Computed values

We ran r²SCAN on an interstitial Mo atom in m-hafnium dioxide (net spin 0 μB at charge 0 and 1 μB at charge -1, in a metastable form at charge 0) (remark: a lower electronic state was found; such barriers missed their lab check, and real ones can be far lower) and found that its classical barrier for electron capture at charge state 0 (configuration-coordinate diagram) is 0.12 eV.
We ran HISS on Os incorporated on the Si sublattice in β-silicon nitride (P6<sub>3</sub>/m, #176) (net spin 2 μB at charge -4 and 1 μB at charge -5, in a metastable form at charge -5) (remark: one charge is never the lowest (negative U); the spin is unsure; an unsure charge correction; such barriers missed their lab check, and real ones can be far lower) and found that its classical barrier for electron capture at charge state -4 (configuration-coordinate diagram) is 0.01 eV and its Marcus electron-capture barrier, q = -4 is 0.01 eV.
We ran DD-r2SCAN on Te on Si's site in diamond cubic Si (Fd-3m) (net spin 1 μB at charge +1 and 0 μB at charge 0) (remark: from an extrapolated curve; such barriers missed their lab check, and real ones can be far lower) and found that its classical barrier for electron capture at charge state +1 (configuration-coordinate diagram) is 0.73 eV.
We ran r²SCAN on Cr on Ga's site in beta-Ga2O3 (C2/m) (on the Ga site with 6 O neighbours at a mean 2.00 Å, net spin 2 μB at charge +1 and 3 μB at charge 0) (remark: the host also self-traps holes; from an extrapolated curve; such barriers missed their lab check, and real ones can be far lower) and found that its classical hole trapping barrier from configuration-coordinate potential energy curves, defect charge 0 before capture is 0.00 eV.
We ran HISS on W on Hf's site in HfZrO4 (Pc) (net spin 1 μB at charge -5 and 0 μB at charge -6) (remark: one charge is never the lowest (negative U); the same atoms are lower as another defect; a lower electronic state was found; an unsure charge correction; such barriers missed their lab check, and real ones can be far lower) and found that its classical barrier for electron capture at charge state -5 (configuration-coordinate diagram) is 0.31 eV and its Marcus electron-capture barrier, q = -5 is 0.23 eV.
We ran r²SCAN on an interstitial B atom in 4H-silicon carbide (net spin 1 μB at charge +2 and 0 μB at charge +1) (remark: such barriers missed their lab check, and real ones can be far lower) and found that its classical hole trapping barrier from configuration-coordinate potential energy curves, defect charge +1 before capture is 0.11 eV and its Marcus barrier for hole capture in charge state +1 is 0.15 eV.
We ran HSE on Ru incorporated on the Ga sublattice in wurtzite gallium(III) nitride (P6<sub>3</sub>mc, #186) (net spin 3 μB at charge 0 and 4 μB at charge -1, in a metastable form at charge 0) (remark: a lower electronic state was found; the spin is unsure; the carrier changes its orbital on the way; from an extrapolated curve; such barriers missed their lab check, and real ones can be far lower) and found that its classical barrier for electron capture at charge state 0 (configuration-coordinate diagram) is 0.01 eV and its classical hole trapping barrier from configuration-coordinate potential energy curves, defect charge -1 before capture is 2.14 eV.
When an interstitial Ir atom in sapphire (aluminium oxide) (net spin 0 μB at charge +1 and 1 μB at charge 0) is calculated with DD-r2SCAN (remark: one charge is never the lowest (negative U); from an extrapolated curve; such barriers missed their lab check, and real ones can be far lower), the classical barrier for electron capture at charge state +1 (configuration-coordinate diagram) is 0.29 eV.
We ran DD-r2SCAN on C incorporated on the Si sublattice in alpha-quartz silicon dioxide (net spin 1 μB at charge +1 and 0 μB at charge 0) (remark: one vibration describes it poorly; the carrier changes its orbital on the way; from an extrapolated curve; such barriers missed their lab check, and real ones can be far lower) and found that its classical hole trapping barrier from configuration-coordinate potential energy curves, defect charge 0 before capture is 0.00 eV.
When W incorporated on the Zr sublattice in monoclinic zirconium oxide (P2<sub>1</sub>/c, #14) (net spin 2 μB at charge 0 and 3 μB at charge -1) is calculated with DD-r2SCAN (remark: from an extrapolated curve; such barriers missed their lab check, and real ones can be far lower), the classical barrier for electron capture at charge state 0 (configuration-coordinate diagram) is 0.05 eV and the Marcus electron-capture barrier, q = 0 is 0.05 eV.
When Mn incorporated on the Ga sublattice in IGZO (P2/m, #10) (with its cations ordered, net spin 3 μB at charge +1 and 4 μB at charge 0) is calculated with DD-r2SCAN (remark: such barriers missed their lab check, and real ones can be far lower), the classical barrier for electron capture at charge state +1 (configuration-coordinate diagram) is 0.27 eV, the Marcus electron-capture barrier, q = +1 is 0.39 eV and the Marcus barrier for hole capture in charge state 0 is 0.00 eV.